Task: estimate the PBEsol on rescaled r2SCAN geometries result for a freestanding [110]-oriented nanowire, 0.78 nm in diameter, of ScAl (space group Pm$\bar{3}$m) (12 atoms per repeat, as Al6Sc6).
Answer: density of states at the Fermi level 0.731 states/(eV atom)

Q: What does DFT (PBEsol) give for randomly distributed substitutional Si on Al sites in Al$_{3}$Sc (space group Pm$\bar{3}$m) (5.8 per 100 lattice sites, or 8% of the Al sites)?
A: The density of states at the Fermi level is 0.36 states/(eV atom).

Q: What does DFT (PBEsol) give for O atoms dispersed at random in the lattice interstices of Mo$_{3}$Al (space group Pm$\bar{3}$n) (3.1 per 100 lattice sites)?
A: The density of states at the Fermi level is 0.48 states/(eV atom).

Q: What does PBEsol on rescaled r2SCAN geometries give for a free-standing 1.19 nm thick (111) film of Au (space group Fm-3m) (5 atomic layers, with 6.8 F atoms/nm² adsorbed in an ordered layer on the top face)?
A: The density of states at the Fermi level (per atom of the conductor) is 0.295 states/(eV atom).

Task: estimate the DFT (PBEsol) result for randomly distributed substitutional F on N sites in ZrN (space group Fm$\bar{3}$m) (2.9 per 100 lattice sites, or 6% of the N sites).
Answer: density of states at the Fermi level 0.33 states/(eV atom)

Q: What does DFT (PBEsol) give for randomly distributed substitutional Rh on Al sites in Al (space group Fm$\bar{3}$m) (12.0 per 100 lattice sites)?
A: The density of states at the Fermi level is 0.36 states/(eV atom).

Task: estimate the PBEsol on rescaled r2SCAN geometries result for a freestanding 0.7-nm-thick (001)-oriented thin film of Pt$_{2}$Si (space group I4/mmm) (5 atomic layers, both faces Si-terminated).
Answer: density of states at the Fermi level 0.420 states/(eV atom)

Q: What does DFT (PBEsol) give for randomly distributed substitutional N on Ni sites in Ni$_{2}$Al$_{3}$ (space group P$\bar{3}$m1) (6.0 per 100 lattice sites, or 15% of the Ni sites) (remark: many defects may have changed form on relaxing)?
A: The density of states at the Fermi level is 0.28 states/(eV atom).